DFT results

Calculations on a single Ni atom adsorbed at the B step edge (triangular microfacet) of Ag(111) with r²SCAN+rVV10 yield a d(Ag)_min at the bottom of the step of 2.51 angstrom, a net Bader charge at the bottom of the step of 0.12 e and an absolute value of the Hirshfeld magnetic moment at the step's foot of 1.05 μ_B.